hexagonal Y7Ag3 [P6_3mc, hexagonal], (21-30) facet by r²SCAN -> work function 3.23 eV
trigonal BiSbTe [P3m1, trigonal] by r2SCAN+rVV10 -> bulk modulus 36 GPa